DFT results

Task: estimate the MS2 result for potassium red bronze (KMo3O9).
Answer: formation enthalpy -2.02 eV atom⁻¹